Q: What does HSE give for H_i near the HfO2/SiO2/Si0.75Ge0.25(001) interface (Si0.75Ge0.25 strained to Si) (0.7 Å into the amorphous SiO2 from interface 4, the lower (001) face of Si0.75Ge0.25 against SiO2, bonded to 1 O at charge +1, bonded to 1 Si at charge -1) (remark: one site in one model; one charge is only metastable; the defect moves or rebonds away from this site; its depth differs with its charge; this method missed its lab check)?
A: The ε(+1/0) − E_VBM, Si0.75Ge0.25 is 1.19 eV, the EC − Et (+1/0, Si0.75Ge0.25) is -0.28 eV, the E(+1/0) − EV, with EV of amorphous HfO2 is 4.70 eV, the E_CBM(a-HfO2) − ε(+1/0) is 0.86 eV, the E(+1/0) − EV, with EV of amorphous SiO2 is 5.28 eV and the E_CBM(a-SiO2) − ε(+1/0) is 2.19 eV.

Task: estimate the HSE result for interstitial H near the interface of SiO2 on Si0.75Ge0.25(110) strained to Si (0.6 Å into the Si0.75Ge0.25 from interface 2, bonded to 1 O at charge +1, bonded to 1 Si at charge -1) (remark: one site in one model; a metastable level; this method missed its lab check).
Answer: ε(0/-1) − E_VBM, Si0.75Ge0.25 0.30 eV, EC − Et (0/-1, Si0.75Ge0.25) 0.60 eV, E(0/-1) − EV, with EV of amorphous SiO2 4.17 eV and E_CBM(a-SiO2) − ε(0/-1) 3.31 eV

Task: estimate the TASK result for interstitial H near the interface of fully strained Si0.75Ge0.25 on Si(001) (8.3 Å into the Si0.75Ge0.25 from interface 1, bonded to 2 Si at charge +1, bonded to 1 Si at charge -1) (remark: one site in one model; a metastable level in HSE06; the same calculation in HSE06 missed its lab check).
Answer: ε(+1/0) − E_VBM, Si0.75Ge0.25 0.54 eV and ε(0/-1) − E_VBM, Si0.75Ge0.25 0.14 eV